Simulation summary

gas-phase DI channel e⁻ + TeOF2 → 2e⁻ + TeOF⁺ + F / r2SCAN-D4//ωB97X-D3(BJ) (remark: not checked against measurements) / thermochemical threshold energy at 0 K: 13.56 eV
free-standing (111) slab of polar orthorhombic (Pca21) Hf0.5Zr0.5O2 with 2 cation layers, adsorbate-free, polar along c, Hf and Zr ordered in alternate layers / r2SCAN+rVV10 (remark: not checked against measurements) / polar displacement in the film's middle as a share of the bulk's (along the bulk's direction): 66 % / polar displacement of the cations relative to the anions in the film's middle (in-plane magnitude): 0.213 Å / polar displacement of the cations relative to the anions in the film's middle (toward the positive face): 0.022 Å
hydroxylated α-Al2O3(0001), with 15.3 bridging OH per nm², band of the O-H stretch of weakly hydrogen-bonded OH bonded to two Al (3 modes per cell) at the reacting site before the step O-H* + O-HfCl3* → (O)2HfCl2* + HCl (earlier: HfCl4 binds at O-H and loses Cl as HCl), 1.4 nm² cell / r2SCAN+rVV10 / mean length of the stretching bonds: 0.964 Å / Cartesian force constant between the bond's two atoms (along the bond): 47.5 eV/Å² / hydrogen-bond length from H to Cl: 2.30 Å
beta-lithium aluminide (space group Fd-3m) / PBEsol / lattice constant a: 6.3186 Å; vs measured: a = 6.38 Å (δ, precipitate in Al-Li alloys)
amorphous mixed oxide of indium, gallium and zinc in the atomic proportions 3:1:2, O atom (bonded to 2 In and 1 Ga; 3.06 Å from the defect) at an O vacancy holding two H (charge +2; as one H on metal and a hydroxyl; the missing O was bonded to 2 In and 1 Ga; nearest metals Ga at 1.8 Å, In at 2.2 Å, In at 2.4 Å, Ga at 3.4 Å and Zn at 3.5 Å) / r2SCAN (remark: such values missed their lab check; a learned potential made the glass) / quadrupole coupling C_Q of ¹⁷O: 5.18 MHz / field-gradient asymmetry η: 0.42
single gas-phase pair of neutral Ni and Kr atoms, zero of energy at infinitely separated atoms, lowest electronic state obtained / scalar-relativistic CCSD(T) (remark: not checked against measurements) / interaction energy (0.8 Å apart): 298.9 eV / interaction energy (0.9 Å apart): 173.1 eV / interaction energy (1 Å apart): 104.3 eV / interaction energy (1.1 Å apart): 64.74 eV / interaction energy (1.2 Å apart): 40.85 eV / interaction energy (1.3 Å apart): 25.86 eV
4H-silicon carbide, Au substituting for Si, 4H phase, Si h-site, charge q = 0, 3 unpaired spins / PBEsol (partly with r2SCAN force constants) + T-matrix (remark: not checked against measurements; leaves out scattering by the defect's spin or reorientation; from a small supercell, whose images affect the defect strongly) / resonant phonon-scattering frequency: 2.8 THz
bare Mo(110) surface, ordered monolayer of the thiol C10H5F17S (R-SH → RS* + ½ H2, R = 1H,1H,2H,2H-perfluorodecyl), 2.86 × 10¹⁴ molecules/cm², 1 per cell / rev-vdW-DF2 (remark: this kind of calculation missed its lab check) / monolayer thickness (from the uncoated surface's top atom to the molecules', not counting H): 12.1 Å
rutile TiO2 with 2 Ti replaced by Al and 1 oxygen vacancy in a supercell of 8 formula units, lowest arrangement found, (101) film strained 50% of the way to the lattice of SnO2, space group P1, the ideal rutile cell's axes, single domain at 0 K and fixed strain / LDA (remark: the same calculation in r2SCAN+rVV10 missed its lab check; the cell is polar, so this may be a frozen ferroelectric's response; undoped rutile TiO2 comes out much too soft) / mean static permittivity: 48.8 / static permittivity normal to the film: 65.9 / static permittivity along a: 28.6 / static permittivity along b: 29.5 / static permittivity along c: 88.3
a-InGaZnO4 (cooling rate 270 K/ps), O atom (bonded to 1 Ga and 3 Zn; 2.56 Å from the defect) at an O vacancy (charge +2; the missing O was bonded to 1 In, 1 Ga and 1 Zn; nearest metals Zn at 1.7 Å, In at 2.1 Å, Ga at 2.9 Å, Zn at 3.2 Å and Zn at 3.5 Å) / r2SCAN (remark: not checked against measurements; a learned potential made the glass; includes a lasting rearrangement of the glass; without the cell's charged background, about 0.2 eV higher per unit of positive charge; with the core hole its sign may differ) / initial-state O 1s binding-energy shift (relative to its element's mean in the defect-free film): 0.61 eV / initial-state O 1s binding-energy shift (relative to the same atom without the defect): 0.71 eV
Pt_2/m-HfO2(-111) (clean surface), best structure from the search, no reaction with the substrate / PBEsol (remark: the same calculation in r2SCAN+rVV10 missed its lab check; a lower structure may have been missed; the program warned about an electronic state) / binding energy per atom against free atoms (positive if bound): 3.98 eV
vapor-phase conversion of RhH(CO)3 into RhH2(SiH3)(CO)3 via SiH4 oxidative addition / PW6B95-D3(BJ)//ωB97X-D3(BJ) (remark: the same calculation in ωB97M-V missed its lab check on transition metals' reaction enthalpies) / reaction enthalpy at 298 K: -40.9 kJ/mol
amorphous mixed oxide of indium, gallium and zinc in the atomic proportions 1:1:2, O atom (bonded to 1 In, 1 Ga and 1 Zn; to 1 In, 1 Ga and 2 Zn without the defect; 2.88 Å from the defect) at an O vacancy holding one H (charge +1; as H on metal; the missing O was bonded to 1 In and 2 Zn; nearest metals Zn at 1.8 Å, In at 2.0 Å, Zn at 2.8 Å, Zn at 2.9 Å and Zn at 3.0 Å) / r2SCAN (remark: not checked against measurements; a learned potential made the glass; without the cell's charged background, about 0.2 eV higher per unit of positive charge; with the core hole its sign may differ) / initial-state O 1s binding-energy shift (relative to its element's mean in the defect-free film): -0.34 eV / initial-state O 1s binding-energy shift (relative to the same atom without the defect): -0.50 eV
Si–O bond cleavage in Si(OH)3-OSiH3 (a cluster model of SiO2) by HF in aqueous solution, 1 further explicit water, etchant at 1 mol/L, associative path / ωB97M-V/SMD//B3LYP-D4 (remark: this method missed its lab check) / gas-phase electronic part of the Gibbs energy barrier at 25 °C: 16.3 kJ/mol / continuum solvation part of the Gibbs energy barrier at 25 °C: 0.1 kJ/mol / zero-point part of the Gibbs energy barrier at 25 °C: 10.1 kJ/mol / thermal enthalpy part of the Gibbs energy barrier at 25 °C: -3.6 kJ/mol / entropic (-TΔS) part of the Gibbs energy barrier at 25 °C: 50.1 kJ/mol
amorphous In2O3 (a-In2O3), In atom (bonded to 5 O and 1 H; to 5 O without the defect; 2.26 Å from the defect) at interstitial H (charge -1; as H on metal; nearest metals In at 1.8 Å, In at 2.3 Å, In at 2.5 Å, In at 2.5 Å and In at 3.2 Å) / LAK on r2SCAN geometries (remark: such values missed their lab check, which had only other elements; a learned potential made the glass; usually not the lowest form at this charge) / quadrupole coupling C_Q of ¹¹⁵In: 278 MHz
amorphous indium zinc oxide with an atomic In:Zn ratio of 1:2, O atom (bonded to 3 In and 1 Zn; 3.07 Å from the defect) at interstitial H (charge -1; as H on metal; nearest metals In at 1.9 Å, In at 1.9 Å, In at 3.1 Å, Zn at 3.1 Å and Zn at 3.2 Å) / r2SCAN (remark: such values missed their lab check; a learned potential made the glass; usually not the lowest form at this charge) / quadrupole coupling C_Q of ¹⁷O: 1.72 MHz / field-gradient asymmetry η: 0.47
iridium (space group Fm-3m), scandium replacing iridium at the 60-degree (1/2)⟨110⟩ dislocation, b = 1/2⟨110⟩, ξ ∥ ⟨110⟩, (111) glide plane, defect repeated periodically every 8.1 Å along the line / r2SCAN on PBEsol geometries (remark: this method missed its lab check in other metals) / binding energy to the dislocation (positive if they attract): 0.94 eV
tetragonal (P42/nmc) HfO2 with Gd on 6.25% of the cation sites and compensating vacancies on 1.56% of the O sites, stress-free, one quasi-random Hf30Gd2O63 cell / PBEsol (remark: the same calculation in r2SCAN+rVV10 missed its lab check; the cell is held, and may deform if free; functionals disagree widely) / mean static permittivity (at fixed strain): 61.6 / lowest principal static permittivity (at fixed strain): 22.1 / middle principal static permittivity (at fixed strain): 72.0 / highest principal static permittivity (at fixed strain): 90.7
otherwise unpassivated Si(001)-(2×1), reaction SH* → S* + H* (decomposition of an adsorbed fragment; the group's H moves to a surface Si atom that is two bonds from its site, and its S atom bonds to a surface Si atom that is two bonds from its site) at the two atoms of one dimer (Si-SH and Si-H), slab model with a 2.36 nm² lateral cell / r2SCAN+rVV10 (remark: not checked against measurements; its electronic state is in doubt) / reaction energy: -0.44 eV
the gas-phase reaction BH2(nPr) → BH2 + nPr / a collision-limit estimate on ωB97M-V//PBE0-D3(BJ) (remark: not checked against measurements) / log10 of an upper bound on the high-pressure rate constant in s⁻¹ (200 °C): -29.4 / log10 of an upper bound on the high-pressure rate constant in s⁻¹ (300 °C): -21.0 / log10 of an upper bound on the high-pressure rate constant in s⁻¹ (400 °C): -15.1
a-SiO2 slab with 4.1 surface OH per nm², Mo(CO)6 adsorbed on a full inhibitor layer of trimethoxy(propyl)silane (bound by Si(nPr)(OMe)3 + H* → SiC5H13O2* + CH4O; 2.8 per nm²), 1.45 nm² of surface per supercell / transition-state theory on rev-vdW-DF2//r2SCAN+rVV10 (remark: not checked against measurements; one patch of a glass that a learned potential made; the slab has a lower form; with estimated vibrations) / log10 of the rate constant of molecular desorption in s⁻¹ (150 °C): 12.3
non-crystalline AlN, reaction Al-N + HCl → Al-Cl + H-N of one molecule with one Al-N bond, a single bond of length 1.85 Å selected for low TS energy, target Al bound to 4 N, departing N bound to 4 Al at 88°, 92° and 113° from the bond / PBE0-D3(BJ) on r2SCAN+rVV10 geometries (remark: a learned potential made the glass) / calculated gap of the cell at Γ (before the molecule comes): 4.21 eV
bulk HfF4 (space group C2/c), etch reaction HfF4(s) + 3 CH3COOH(g) → HfF(CH3COO)3(g) + 3 HF(g) / RPBE//r2SCAN+rVV10 (remark: only r2SCAN+rVV10 has a lab check's verdict) / overall reaction energy per atom removed: 1.42 eV
gas-phase reaction ReO3H → ReO3 + H / ωB97M-V//PBE0-D3(BJ) (remark: not checked against measurements) / bond dissociation enthalpy at 298 K: 336.5 kJ/mol / Gibbs energy of reaction at 298 K and 1 bar: 301 kJ/mol / Gibbs energy of reaction at 500 K and 1 bar: 276 kJ/mol / Gibbs energy of reaction at 700 K and 1 bar: 250 kJ/mol
water-induced Ge–Ge bond scission in the GeH2(OH)-GeH3 cluster model of germanium in aqueous solution, direct reaction in pure water with 3 more waters included explicitly, no intermediate adduct / PBE0-D3(BJ)/SMD//B3LYP-D4 (remark: this method missed its lab check; ωB97M-V's barriers for Ge and SiGe are far above those from measured etch rates) / Gibbs energy barrier at 25 °C (largest rise from the reactants or any minimum reached first): 143.1 kJ/mol / log10 of the Eyring rate per bond in s⁻¹ (25 °C, in pure water): -12.3
O-deficient site (V_O) with 2 H added, close to the a-Al2O3/a-InGaZnO4 interface, in the amorphous InGaZnO4, 0.2 Å away from interface 1 / r2SCAN (remark: one site in one model; shallow levels aren't counted; the passivant doesn't stay bonded at the defect; its depth differs with its charge) / stable charge with the Fermi level at the VBM of amorphous InGaZnO4: 4 e / stable charge with the Fermi level at the CBM of amorphous InGaZnO4: 2 e
F–H bond cleavage in adsorbed HF, leaving F* and H*, on θ-CuAl2(001) with Al termination / harmonic transition-state theory on r2SCAN+rVV10//rev-vdW-DF2 (remark: the same calculation in rev-vdW-DF2 missed its lab check on barriers; the saddle is mainly another motion than the bond's breaking) / log10 of the forward rate constant in s⁻¹ (200 °C): 12.2 / log10 of the forward rate constant in s⁻¹ (300 °C): 12.4 / log10 of the forward rate constant in s⁻¹ (400 °C): 12.5 / log10 of the backward rate constant in s⁻¹ (300 °C, per site at unit coverages): -1.5 / log10 of the reaction probability per collision from the gas (300 °C): -0.2
gaseous SrF2, name: strontium difluoride / binary-encounter-Bethe (BEB) theory on Hartree-Fock orbitals with an ωB97M-V threshold (remark: not checked against measurements) / electron-impact ionization rate coefficient (Maxwellian electrons, kT = 2 eV): 9.1e-17 m³/s / electron-impact ionization rate coefficient (Maxwellian electrons, kT = 3 eV): 8.9e-16 m³/s / electron-impact ionization rate coefficient (Maxwellian electrons, kT = 5 eV): 6.5e-15 m³/s / electron-impact ionization rate coefficient (Maxwellian electrons, kT = 10 eV): 3.5e-14 m³/s
fluorinated β-Ga2O3(010), with 11.6 F per nm², reaction Ga(PMe3)* + 3 F* → Ga vacancy + GaF3(PMe3)(g) at a top Ga atom (originally bonded to 3 F and 2 O), 1.37 nm² cell / r2SCAN+rVV10 (remark: not checked against measurements; the surface is metastable, as it has a lower form) / desorption energy of the etch product: 5.64 eV
titanium nitride (space group Fm-3m), freestanding 1.8 nm (110) film, number of atomic layers N = 12 / r2SCAN (remark: this method missed its lab check on elements' work functions; magnetic here, unlike the bulk, perhaps spuriously) / work function: 2.98 eV
gaseous SiH2FCl⁺, doublet, cation of: chlorofluorosilane / ωB97X-D3(BJ) / lowest Hirshfeld spin population on one H atom: 0.03 / highest Hirshfeld spin population on one H atom: 0.29 / Hirshfeld spin population on the F atom: 0.02 / Hirshfeld spin population on the Cl atom: 0.49
single gas-phase pair of neutral V and W atoms, lowest state found, impact parameter b = 0, vs. Ecm / scalar-relativistic Hartree-Fock (remark: not checked against measurements; lacks spin-orbit coupling, which matters here) / distance of closest approach (at 3 eV): 1.953 Å / distance of closest approach (at 10 eV): 1.574 Å / distance of closest approach (at 30 eV): 1.303 Å / distance of closest approach (at 100 eV): 1.052 Å